formula & symmetry & case & method & result \\
\hline
Zn$_4$LuY$_3$P$_4$O$_4$ & Pm & - & DFT-PBEsol & formation enthalpy -1.92 eV per atom \\
Mo$_2$TaSi$_4$ & Amm2 & - & DFT-r2SCAN & N(E) within ~0.4 eV of E$_F$ 0.270 states/eV per atom; energy relative to the composition-weighted average of Mo$_3$Si$_4$ and Ta$_3$Si$_4$ in their I4/mmm forms 1.033 meV/atom \\
Cu6SbAsSe8 & Amm2 & - & DFT-r2SCAN & formation enthalpy -0.16 eV per atom \\
Al$_4$Pt$_2$MoNb & Pmm2 & neutral Al monovacancy (site 4 of 4), 32 atoms/cell & HSEsol & N(E) within ~0.4 eV of E$_F$ 0.465 states/eV per atom \\